According to DFT-PBEsol, HfSi (#63) (remark: doubtful) has a mean Fermi velocity of 5.282 10⁵ m/s.
According to DFT-HSE06, Li2CdGeSe2Te2 (#42) has a volume of 27.7 Å³ per atom.
According to DFT-r2SCAN, Na2HgS2 (#139) has a formation energy of -0.93 eV per atom.
According to PET-OMat-S (machine-learned potential), ordered AlAs0.75Sb0.25 (#156) (on the lattice of Ga4As3Sb) (remark: without LO-TO splitting) has a highest zone-center phonon of 355 cm⁻¹.
According to DFT-r2SCAN, InAlO3 (P21/m) has an electron effective mass of 0.34 electron masses.
At the DFT-r2SCAN level, Na6OPo2 (P-3m1) shows a volume of 24.6 Å³ per atom.
According to DFT-PBEsol, Ge3C (#166) has a density of states within about 0.2 eV of the Fermi level of 0.129 states/eV per atom, a shear modulus (Hill average) of 57.46 GPa, a Young's modulus (Hill average) of 142.9 GPa, an elastic constant C11 of 160.3 GPa, an elastic constant C12 of 50.27 GPa and an elastic constant C13 of 48.90 GPa.
At the DFT (LDA) level, InGa3PSb2As (#25) (-1% uniaxial strain along [001]) (remark: without LO-TO splitting) shows a highest zone-center phonon of 318 cm⁻¹.